Computed values

luzonite-type Ga₀.₇₅In₀.₂₅N | DFT-PBEsol | arithmetic mean of the Voigt and Reuss shear moduli 87.51 GPa | E_Hill 224.3 GPa | C11 239.7 GPa | C12 137.3 GPa | C44 125.3 GPa
MoSeTe in No. 187 | PET-OMat-S+D3(BJ) (machine-learned potential) | arithmetic mean of the Voigt and Reuss shear moduli 34.75 GPa | E_Hill 86.21 GPa | C11 146.7 GPa | C12 43.72 GPa | C13 19.63 GPa | C33 74.53 GPa
PdNiGeSi in P4mm | PET-OMat-S (machine-learned potential) | arithmetic mean of the Voigt and Reuss shear moduli 43.55 GPa | E_Hill 118.4 GPa | C11 153.2 GPa | C12 134.3 GPa | C13 115.4 GPa | C33 241.0 GPa
ordered Sn₀.₁₂₅Si₀.₈₇₅ in No. 121, using the GeSi₇ cell parameters | DFT-r2SCAN | arithmetic mean of the Voigt and Reuss shear moduli 62.48 GPa | E_Hill 158.1 GPa | C11 174.0 GPa | C12 81.77 GPa | C13 81.46 GPa
cubic perovskite MgSnO₃ | MACE-MPA-0 (machine-learned potential) | arithmetic mean of the Voigt and Reuss shear moduli 81.14 GPa | E_Hill 208.9 GPa | C11 312.2 GPa | C12 89.83 GPa | C44 65.58 GPa | Poisson's ratio (Voigt–Reuss–Hill average) 0.288
NbSiC₂ in No. 156 | PET-OMat-S (machine-learned potential) | arithmetic mean of the Voigt and Reuss shear moduli 45.43 GPa | E_Hill 126.2 GPa | C11 316.9 GPa | C12 108.4 GPa | C13 121.5 GPa | C33 382.4 GPa
Zr2NO in R-3m | SevenNet-l3i5 (machine-learned potential) | arithmetic mean of the Voigt and Reuss shear moduli 79.80 GPa | E_Hill 214.2 GPa | C11 340.4 GPa | C12 163.4 GPa | C13 179.9 GPa | C33 308.9 GPa
hcp Au in No. 194 | PET-OMat-S (machine-learned potential) | arithmetic mean of the Voigt and Reuss shear moduli 12.84 GPa | E_Hill 37.32 GPa | C11 151.6 GPa | C12 134.9 GPa | C13 115.4 GPa | C33 154.2 GPa [lab value: Au (Fm-3m): shear modulus = 27.5 GPa; Au (fcc, Fm-3m): Young's modulus = 80 GPa (293 K)]
TiTaRu₂ in No. 10 | PET-OMat-S (machine-learned potential) | arithmetic mean of the Voigt and Reuss shear moduli 45.85 GPa | E_Hill 128.0 GPa | Poisson's ratio (Voigt–Reuss–Hill average) 0.396 | longitudinal sound speed in the polycrystalline material 4.857 km s⁻¹ | S-wave velocity of the polycrystalline material 2.017 km s⁻¹ | elastic Debye temperature θ_D 270.3 K
YInN₂ in No. 156 | DFT-PBEsol | arithmetic mean of the Voigt and Reuss shear moduli 94.49 GPa | E_Hill 239.6 GPa | maximum phonon frequency at Γ (simulation cell) 570.8 cm-1 | energy relative to the ordered P3̄m1 structure -8.020 meV atom⁻¹ | Poisson's ratio (Voigt–Reuss–Hill average) 0.268 | longitudinal sound speed in the polycrystalline material 6.444 km s⁻¹
ordered InP₀.₈₇₅As₀.₁₂₅ in No. 8 | PET-OMAD-S (machine-learned potential) | arithmetic mean of the Voigt and Reuss shear moduli 25.83 GPa | E_Hill 67.19 GPa | Poisson's ratio (Voigt–Reuss–Hill average) 0.301 | hardness (Vickers, empirical estimate) 3.900 GPa | longitudinal sound speed in the polycrystalline material 4.319 km s⁻¹ | S-wave velocity of the polycrystalline material 2.306 km s⁻¹
SrIn₂Ag in No. 123 | PET-OMat-S (machine-learned potential) | arithmetic mean of the Voigt and Reuss shear moduli 16.78 GPa | E_Hill 43.93 GPa | C11 52.99 GPa | C12 31.81 GPa | C13 28.47 GPa | C33 61.67 GPa